Computed values

Within DFT-r2SCAN, interstitial C in diamond cubic Si in Fd-3m (charge 0, C2v symmetry, local vibrational mode: the 2nd highest of 2, mainly a stretch of Si-C) is found to have an ω_harm of 944 cm^-1, a harmonic mode frequency ω (64-site supercell, Brillouin zone sampled at one point) of 940 cm^-1, a vibrational frequency in the harmonic approximation with the defect's C labelled as ¹³C rather than ¹²C of 917 cm^-1 and an ω_harm (²⁸Si → ³⁰Si at one Si 1.73 Å from defect C) of 936 cm^-1.
The band of the Si-O stretch of OH bonded to Si (the higher in wavenumber of 2 such; one mode per cell) on α-quartz SiO2(0001) with 9.7 geminal silanols per nm² (1.4 nm² cell) was studied in rev-vdW-DF2 (remark: such values missed their lab check in r2SCAN+rVV10), where its harmonic vibrational wavenumber ν̃ equals 922 cm^-1.